N12 gives monoclinic In6Se3S [Pm] a theoretical electronic band gap of 0.0 eV.
DFT-LDA predicts that trigonal KNaCu2Se2 [P-3m1] (-3% equibiaxial strain in (0001)) has a theoretical electronic band gap of 0.5 eV.
PBEsol+DMFT predicts that tetragonal TiRuAl2 [I-4m2] has a theoretical electronic band gap of 0.5 eV.
SCAN0 predicts that tetragonal Mg2PbSiP4 [I-4] has a theoretical electronic band gap of 2.4 eV.